Calculated properties

amorphous aluminum calcium lanthanum oxide (Ca/(Al+Ca+La) = 0.23, La/(Al+Ca+La) = 0.21) by r2SCAN+rVV10 (remark: a learned potential made the glass) -> density 3.843 g/cm³, Young's modulus 91.296 GPa, mean coordination of the cations 5.068, mean bond length 2.139 Å, formation energy -3.369 eV/atom
a-Si–Sb–Se (11 at.% Si, 8 at.% Sb and 81 at.% Se) by a learned potential -> density 4.024 g/cm³, number density 31.557 atoms/nm³
amorphous Fe–Zr–Ta–Si alloy (59 at.% Fe, 17 at.% Zr, 9 at.% Ta and 15 at.% Si) by r2SCAN (remark: a learned potential made the glass) -> density 8.036 g/cm³, mean coordination 12.32, mean bond length 2.726 Å, formation energy -0.115 eV/atom
amorphous Co44P25Fe16Ta15 by r2SCAN (remark: a learned potential made the glass) -> density 9.66 g/cm³
a-SiAlTiON (29.9 at.% Si, 5.2 at.% Al, 2.2 at.% Ti, 43.9 at.% O and 18.8 at.% N) by a learned potential -> density 2.615 g/cm³, number density 76.732 atoms/nm³, mean coordination of the cations 4.058
amorphous tantalum aluminum bismuth oxide (Al/(Ta+Al+Bi) = 0.28, Bi/(Ta+Al+Bi) = 0.13) by r2SCAN+rVV10 (remark: a learned potential made the glass) -> density 6.701 g/cm³, Young's modulus 85.582 GPa, mean coordination of the cations 5.234, mean bond length 1.968 Å, formation energy -2.891 eV/atom
a-SiBON (22 at.% Si, 18 at.% B, 37.8 at.% O and 22.2 at.% N) by r2SCAN+rVV10 (remark: a learned potential made the glass) -> density 2.323 g/cm³, Young's modulus 93.579 GPa, mean coordination of the cations 3.531, mean bond length 1.573 Å, formation energy -2.033 eV/atom
amorphous Zr–Ta–Cu alloy (48 at.% Zr, 33 at.% Ta and 19 at.% Cu) by r2SCAN (remark: a learned potential made the glass) -> density 9.852 g/cm³, mean coordination 12.343, mean bond length 3.028 Å, formation energy 0.108 eV/atom